DFT results

crystal  symmetry  system  theory  remark  result  experiment
WMo3O8  Pmm2  -  r²SCAN+rVV10  -  average electron effective mass 0.63 m_e  -
B4Ru3V  P63/m, #176  -  GGA-PBE  -  magnetic moment per atom 0.00 μ_B/atom  -
Ge5PbSi4  Cm, #8  -  PET-OMat-S (machine-learned potential)  -  cell volume per atom 23.8 Å³ per atom  -
KSbO2S  P4mm  +4.5% shear strain between [001] and [110]  MACE-MPA-0 (machine-learned potential)  -  energy difference ΔE with respect to the unstrained lattice 2.900 meV/atom; τ 1.053 GPa  -
CoNiSi4  R-3m  -1% biaxial strain in the (10-10) plane  GGA-PBEsol  -  strain along the (10-10) plane normal 0.844 %  -
hunchunite (Au2Pb)  -  +3.6% biaxial strain in the (110) plane  EAM (force field)  -  energy difference ΔE with respect to the unstrained lattice 18.04 meV/atom; mean in-plane stress σ_∥ (positive = tensile) 3.661 GPa  -
GeSb2Se2Te2  I-4m2, #119  -  GGA-PBEsol  -  E_f -0.06 eV/atom  -
ordered Hf0.5Zr0.5O2  P21/c, #14  -  GGA-PBE  doubtful: it includes the strain energy of another functional's geometry  relative total energy (R-3m phase taken as zero) -45.82 meV/atom  -
bismuth nickel oxide  R3c, #161  -  GGA-PBEsol  -  cell volume per atom 11.1 Å³ per atom  -
BiSbSeTe2  R3m, #160  -  PBE+D3(BJ)  -  bulk modulus 39 GPa  -
AsClTa  P-6m2, #187  P-6m2 order with 0% unlike pairs  LDA  doubtful: it includes the strain energy of another functional's geometry  E − E(P-6m2 order, 33% unlike pairs) -78.14 meV/atom  -
C4Mo2TaW  P-6m2, #187  -  r²SCAN  -  DOS near E_F (about ±0.2 eV) 0.290 states/eV per atom  -
ScGa2AlO6  Cm  -  GGA-PBE  without LO-TO splitting  highest phonon wavenumber at q = 0 (without LO–TO splitting) 737 cm⁻¹  -
wurtzite magnesium telluride  P63mc, #186  -3.6% biaxial strain in the (0001) plane, other dimensions held  LDA  -  energy difference ΔE with respect to the unstrained lattice 25.70 meV/atom; mean in-plane stress σ_∥ (positive = tensile) -3.729 GPa  -
Cu2NiSe3  P-6m2, #187  at 6 GPa  r²SCAN  -  maximum spin magnetic moment on a single atom 0.636 μ_B  -
SnGe2O6  C222  at 8 GPa  r²SCAN  doubtful  directionally averaged hole effective mass (harmonic mean) 1.618 m_e  -
gallium(II) chloride  Pnna, #52  +3% biaxial strain in the (001) plane, other dimensions held  GGA-PBEsol  -  energy difference ΔE with respect to the unstrained lattice 3.109 meV/atom; mean in-plane stress σ_∥ (positive = tensile) 0.502 GPa; directionally averaged hole effective mass (harmonic mean) 2.030 m_e  -
HfZrSn2Se8  -  sheet  WC  -  CBM depth below vacuum 5.37 eV  -
O6SnSrTi2  P4/mmm, #123  -  GGA-PBE  -  theoretical band-gap energy 0.95 eV  -
InGaAs2  P3m1  -  SevenNet-l3i5 (machine-learned potential)  -  G_Hill 24.57 GPa; VRH Young's modulus 63.33 GPa; elastic modulus C11 83.00 GPa; elastic modulus C12 33.10 GPa; elastic modulus C13 31.85 GPa; elastic modulus C33 89.89 GPa  -
CdCoO2  Pmc21, #26  spins alternating (001) planes  PBE+U  -  theoretical band-gap energy 0.00 eV  -
InGa2N3  Imm2  -  PBE+D3  -  cell volume per atom 13.0 Å³ per atom  -
antimony(III) sulfide  R-3m, #166  -  revPBE+D3  -  G_Hill 25.44 GPa; VRH Young's modulus 61.92 GPa; elastic modulus C11 97.11 GPa; elastic modulus C12 25.71 GPa; elastic modulus C13 20.80 GPa  -
L10 NiPt  P4/mmm, #123  spins alternating (100) planes  RPBE  doubtful: the cell isn't fully relaxed  magnetic moment per atom 0.00 μ_B/atom  NiPt (disordered, Fm-3m): saturation moment per atom = 0.25 μB (disordered, vibrating sample magnetometer)
ordered Cd0.75Zn0.25S  P-43m, #215  -  revPBE+U  -  orientationally averaged electronic relative permittivity ε_r,∞ 5.830  -
O8Ti3V  C222, #21  -  PBEsol+U  -  maximum spin magnetic moment on a single atom 1.038 μ_B  -
O4TiV  Cmmm, #65  +4.5% uniaxial strain along [001], other dimensions held  GGA-PBE  -  DOS near E_F (about ±0.2 eV) 0.651 states/eV per atom; spin polarization ratio near the Fermi energy 99.99 %; maximum spin magnetic moment on a single atom 1.000 μ_B; energy difference ΔE with respect to the unstrained lattice 26.39 meV/atom; uniaxial stress σ (positive in tension) 16.14 GPa  -
Fe4CoNi  Amm2  +2.25% shear strain between [010] and [100]  GGA-PBE  -  DOS near E_F (about ±0.2 eV) 0.922 states/eV per atom; spin polarization ratio near the Fermi energy -63.49 %; maximum spin magnetic moment on a single atom 2.743 μ_B; energy difference ΔE with respect to the unstrained lattice 2.229 meV/atom; τ 2.690 GPa  -
AgAl  P-6m2, #187  -  GGA-PBEsol  -  lattice constant a 2.922 Å; unit-cell parameter c 4.375 Å; crystallographic density D_x 6.923 g/cc; average distance from each atom to its closest neighbor 2.762 Å  -
ordered Hf0.5Ti0.5O2  I-4m2, #119  +2% biaxial strain in the (001) plane, other dimensions held  rSCAN  -  theoretical minimum direct band gap 2.789 eV  -
Ba2CoHgO4  P4/mmm, #123  -  GGA-PBEsol  -  E_f -1.71 eV/atom  -
GeSb2Te7Y2  P3m1, #156  on the lattice of GeBi2Sb2Te7  rev-vdW-DF2  -  average distance from each atom to its closest neighbor 3.020 Å; Y-site bond length averaged over the 6 nearest neighbours 3.083 Å  -